[HSE06 on r²SCAN+rVV10 geometries] freestanding HfO2 membrane with (010) faces and 6 cation layers, derived from the monoclinic P21/c polymorph, Cl substituted for O at 2 Cl per O, 1 O replaced per 26 Å² on each face (remark: not checked against measurements; the k-mesh can miss a band edge): electron affinity (EA) based on the bulk conduction band edge, averaged over the top and bottom surfaces = 3.67 eV